Crystal	Symmetry	Theory	Remark	Mixing energy relative to PbSe and PbS in the Fm3̄m structure [meV/atom]
ordered PbSe₀.₇₅S₀.₂₅	Pm3̄m	WC	doubtful: it includes the strain energy of another functional's geometry	9.501